First-principles data

tetragonal TaZrCP [No. 123] | optB88-vdW | DOS within ~0.4 eV of E_F 0.403 states/eV per atom
trigonal SnZrS₂TeSe [No. 156], 1/1 superlattice | PBEsol | DOS within ~0.4 eV of E_F 0.298 states/eV per atom